crystal & space group & system & theory & result \\
\hline
C3 Cr7 Sm2 & Cmmm & - & GGA-PBE & enthalpy of formation 0.1 eV per atom \\
Hg1 S2 Se2 Zn3 & Cm & +0.75% strain applied along the [100] axis & HSE06@PBE & calculated VBM–CBM gap 1.4 eV \\
B6 P1 Sb5 & P3m1 & - & PET-OMat-S (machine-learned potential) & enthalpy of formation 0.3 eV per atom \\
HfZrRuN3 & P-3m1 & on the lattice of HfZrNbN3 & LAK & average DOS within approximately ±0.4 eV of the Fermi level 0.227 states/eV per atom \\